Calculated properties

| Crystal | Method | Remark | Formation energy (against CH4(g), H2O(g) and H2(g)) [eV] |
|---|---|---|---|
| cyclo[C(C(C)(CH3))CCHC(CH3)(O)CHCH]/Ru(10-11) adsorption system | rev-vdW-DF2 | this method missed its lab check | 7.66 |